DFT results

We ran DFT (r2SCAN) on an In atom (bonded to 5 O; to 6 O without the defect; 2.34 Å from the defect) at an O vacancy holding one H (charge +1; as H on metal; the missing O was bonded to 3 In and 1 Ga; nearest metals In at 2.1 Å, In at 2.2 Å, Ga at 2.3 Å, In at 2.3 Å and Ga at 3.3 Å) in amorphous InGaZnO4 (remark: such values missed their lab check, which had only other elements; a learned potential made the glass) and found that its C_Q(¹¹⁵In) is -149 MHz and its EFG asymmetry parameter η is 0.58.
We ran DFT (r2SCAN) on an In atom (bonded to 6 O at 2.13 to 2.47 Å) in amorphous 2:1:1 indium-gallium-zinc oxide (defect-free quenched configuration #7) (remark: such values missed their lab check, which had only other elements; a learned potential made the glass) and found that its C_Q(¹¹⁵In) is -177 MHz and its EFG asymmetry parameter η is 0.27.